Computed values

compound  system  functional  remark  log10 of the zero-point-corrected forward rate per second (at 125 °C)  log10 of the zero-point-corrected forward rate per second (at 400 °C)
Si dangling bond bonded to two O atoms and one Si atom near the interface between SiO$_2$ and Si(001) in model 2  0.9 Å into the amorphous SiO2 from interface 1, total charge +1, reaction: Si-H + H in a bond of the channel → bare Si + H2  r2SCAN + transition-state theory with a kT/h prefactor  one path at one site in one model; the bonds that change differ from those named; the same calculation in HSE06 missed its lab check  -2.8  3.8